Y6Rh4Zn5Au [Amm2]; r2SCAN; DOS near EF (about ±0.4 eV) 0.690 states/eV per atom
SrAuSi [P-6m2], Si-site Sn, on 1 of 8 sublattice sites; HSE06; DOS near EF (about ±0.4 eV) 0.443 states/eV per atom
Li2WF6 [P-31m]; OFR2 (remark: doubtful: the average over energy may be far from the value at the Fermi level itself, and can even change the other way); DOS near EF (about ±0.4 eV) 0.900 states/eV per atom
ScPdAuZn [F-43m]; r2SCAN+SOC; DOS near EF (about ±0.4 eV) 0.453 states/eV per atom
FeCo2PtNi4 [P4mm], neutral Ni antisite on the Co site, 32 atoms per supercell; r2SCAN; DOS near EF (about ±0.4 eV) 0.823 states/eV per atom; spin polarization near the Fermi level -63.64 %; net magnetic moment of the simulation cell (spin only) 39.01 μB; maximum local spin moment 3.105 μB
MnRhBi3 [C2/m], Mn-site Zn (10-fold site), on 1 of 6 sublattice sites; PBEsol; DOS near EF (about ±0.4 eV) 0.527 states/eV per atom; spin polarization near the Fermi level -5.14 %; net magnetic moment of the simulation cell (spin only) 18.05 μB; maximum local spin moment 3.912 μB
Ta2Si [I4/mcm], Ta-site Ti, on 1 of 16 sublattice sites; PBEsol; DOS near EF (about ±0.4 eV) 0.595 states/eV per atom
YNi2Al3 [P6/mmm], Ga substituting for Al (site 1 of 2), 1 in 18; HSE06; DOS near EF (about ±0.4 eV) 0.349 states/eV per atom